First-principles data

Formula, Space group, Case, Functional, Remark, Result
BFSe, Amm2, -, PET-MAD-S 1.6+D3(BJ) (machine-learned potential), -, lowest Γ-point phonon frequency excluding acoustic modes (imaginary reported as negative) 66.36 cm-1
Ag2Cu2MgSc, Imm2, -, DFT-r2SCAN, -, ΔH_f -0.13 eV atom⁻¹
CaCd2La, Fm-3m, -, DFT-PBEsol, -, cell volume per atom 27.9 Å3/atom
BaB2SnO6, R-3, -1.5% biaxial strain in the (0001) plane, HSE06+BSE, -, binding energy E_b of the lowest-energy direct exciton 0.955 eV; n(589 nm) with excitonic effects 1.846
C3IN, P21/m, using the C3BrN cell parameters, rVV10, without LO-TO splitting, maximum zone-center phonon frequency (no LO-TO splitting) 2271 cm-1
IrTa2, I4/mcm, -, DFT-HSE06, -, N(E) within ~0.2 eV of E_F 0.732 states/eV per atom
InO4Rb2Tl, P2/m, (010) in-plane biaxial strain of +2%, DFT-HSE06, -, computed minimum direct energy gap 2.521 eV
Cs4SeS5, Cm, -, DFT-PBEsol, -, m_e* 0.62 m_e
Hg3Pb2Te5, I-4m2, -, DFT-HSE06, -, computed minimum direct energy gap 1.062 eV
Ge2Pt3, Cmcm, -, DFT-PBEsol, -, computed E_gap 0.00 eV
Be2Hg2MgS6Zn, Cm, -, DFT-PBEsol, -, ΔH_f -0.77 eV atom⁻¹
Br2HIRb4, P2/m, -, PBEsol+D3(BJ), doubtful, m_e* 1.03 m_e
AlLaPtSi2, I4mm, -, DFT-PBEsol, -, N(E) within ~0.2 eV of E_F 0.363 states/eV per atom; G_Hill 55.23 GPa; isotropic Young's modulus in the Voigt–Reuss–Hill (VRH) scheme 143.2 GPa; elastic modulus C11 180.7 GPa; elastic modulus C12 72.39 GPa; elastic modulus C13 88.12 GPa
MgZn3O4, Cmmm, -2.4% uniaxial strain along [100], DFT-r2SCAN, -, "energy difference ΔE with respect to the unstrained lattice 4.069 meV per atom; σ (uniaxial, tension positive) -5.757 GPa"
Cl5CuFLiSr, P1, -, SevenNet-0 (machine-learned potential), -, G_Hill 7.16 GPa; isotropic Young's modulus in the Voigt–Reuss–Hill (VRH) scheme 19.52 GPa; highest Γ-point phonon frequency of the simulation cell 398.9 cm-1; mixing enthalpy with respect to P312 LiSrCuF6 and P312 LiSrCuCl6 -7.590 meV per atom; VRH Poisson's ratio 0.363; polycrystalline longitudinal sound velocity 3.371 km/s
AsAu2InS4, P1, -, DFT-PBEsol, -, unit-cell parameter b 6.144 Å; c 6.577 Å; theoretical density 6.207 g/cm³; nearest-neighbor distance averaged over all atoms 2.321 Å; shortest As nearest-neighbour distance 2.307 Å; longest As bond length in the first coordination shell 2.347 Å
S2V, P63mc, -, DFT (LDA), -, N(E) within ~0.2 eV of E_F 0.843 states/eV per atom; max. atomic spin moment m_s 0.000 μB
GeHf3O8, P2/m, -, DFT (LDA), -, cell volume per atom 11.5 Å3/atom
MoSnTe4, P-6m2, -, rMS-RPBEl, -, N(E) within ~0.2 eV of E_F 0.309 states/eV per atom
VW2, I4/mmm, -, MACE-MPA-0 (machine-learned potential), -, cell volume per atom 15.3 Å3/atom
InNi4Sn7, Amm2, -, r²SCAN+rVV10, doubtful, mixing enthalpy with respect to I4/mcm NiIn2 and I4/mcm NiSn2 -14.00 meV per atom
NaLiAu2Pb2Te4, P2, -, PET-MAD-S 1.6 (machine-learned potential), -, θ_D from elastic constants 111.4 K
TiNb3, Fm-3m, on the lattice of TiW3, DFT-PBEsol, -, N(E) within ~0.2 eV of E_F 1.620 states/eV per atom; mean Fermi velocity ⟨v_F⟩ 4.489 10⁵ m/s
BaHfTe3, R-3c, -, SCAN+rVV10, -, cell volume per atom 34.4 Å3/atom